Sc3ZrPd2 [#123]
functional: MACE-MPA-0 (machine-learned potential)
volume: 19.7 Å³ per atom

PbGeSi4N8 [Pm]
functional: r2SCAN
volume: 11.7 Å³ per atom